Calculated properties

We ran harmonic transition-state theory on rev-vdW-DF2 on decomposition of adsorbed BH₂OH to adsorbed BH₂ and adsorbed OH on the Ru(0001) surface (remark: this method missed its lab check on barriers) and found that its log10 of the forward rate constant in s⁻¹ at 200 °C is -0.9, its log10 of the forward rate constant in s⁻¹ at 300 °C is 1.6, its log10 of the forward rate constant in s⁻¹ at 400 °C is 3.3, its log10 of the reverse rate constant in s⁻¹ at 300 °C, per site at unit coverages is 7.4 and its reactive sticking coefficient at 300 °C (log10) is 0.0.